First-principles data

| Compound | Symmetry | Case | Method | Remark | Solute-vacancy binding energy (positive if they attract) [eV] |
|---|---|---|---|---|---|
| RhAl | Pm-3m | Ca migration by the vacancy mechanism, on Al's site, paired with a vacancy of Al | r2SCAN | not checked against measurements | -0.07 |
| divanadium nitride | P-31m | gallium diffusion by exchange with a vacancy, V-site substitutional–vacancy pair, vacancy also on the V site | r2SCAN | not checked against measurements | 0.48 |
| hafnium diboride | P6/mmm | manganese diffusion by exchange with a vacancy, Hf-site substitutional–vacancy pair, vacancy also on the Hf site | RPBE on r²SCAN geometries | not checked against measurements; may not be converged with the cell's size | -0.11 |
| iridium monosilicide | Pnma | copper diffusion by exchange with a vacancy, substitutional on the Si site, paired with a Si vacancy, b < a < c setting | r2SCAN | not checked against measurements | 0.27 |
| Ti2N | P42/mnm | Ir migration by the vacancy mechanism, on Ti's site, paired with a vacancy of Ti | r2SCAN | not checked against measurements | 0.60 |
| Ta2C | P-3m1 | Cr migration by the vacancy mechanism, on Ta's site, paired with a vacancy of Ta | r2SCAN | not checked against measurements | 0.33 |
| molybdenum monocarbide | P-6m2 | beryllium diffusion by exchange with a vacancy, Mo-site substitutional–vacancy pair, vacancy also on the Mo site | PBEsol on r²SCAN geometries | not checked against measurements | 0.28 |
| ZrC | Fm-3m | K migration by the vacancy mechanism, on Zr's site, paired with a vacancy of Zr | RPBE on r²SCAN geometries | not checked against measurements | 4.16 |
| titanium(IV) carbide | Fm-3m | potassium diffusion by exchange with a vacancy, Ti-site substitutional–vacancy pair, vacancy also on the Ti site | RPBE on r²SCAN geometries | not checked against measurements | 4.25 |
| RuAl | Pm-3m | Ca migration by the vacancy mechanism, on Ru's site, paired with a vacancy of Ru | optB86b-vdW on r²SCAN geometries | not checked against measurements | 0.33 |
| NbSi2 | P6222 | Mg migration by the vacancy mechanism, on Si's site, paired with a vacancy of Si | r2SCAN | not checked against measurements | 0.16 |
| titanium disilicide | Cmcm | palladium diffusion by exchange with a vacancy, on the Ti site, paired with a V_Ti, axes a < c < b | r2SCAN | not checked against measurements | 0.18 |
| ruthenium monosilicide | Pm-3m | iron diffusion by exchange with a vacancy, Si-site substitutional–vacancy pair, vacancy also on the Si site | PBEsol on r²SCAN geometries | not checked against measurements | -0.07 |
| trinickel silicide | Pm-3m | gold diffusion by exchange with a vacancy, Ni-site substitutional–vacancy pair, vacancy also on the Ni site | optB86b-vdW on r²SCAN geometries | not checked against measurements | 0.37 |
| niobium diboride | P6/mmm | yttrium diffusion by exchange with a vacancy, Nb-site substitutional–vacancy pair, vacancy also on the Nb site | r2SCAN | not checked against measurements; the ideal crystal is unstable in this method | 0.04 |
| VN | P-6m2 | Ga migration by the vacancy mechanism, on N's site, paired with a vacancy of N | optB86b-vdW on r²SCAN geometries | not checked against measurements; a structure wasn't relaxed in its final electronic state | 0.46 |